Calculated properties

Crystal & Symmetry & Theory & Energy of mixing ΔE_mix (reference states: Sc2Ir3In2 and Zr2Ir3In2, both in space group R3m) [meV per atom] \\
\hline
In4Ir6ScZr3 & Pm & MACE-MPA-0 (machine-learned potential) & -1.369 \\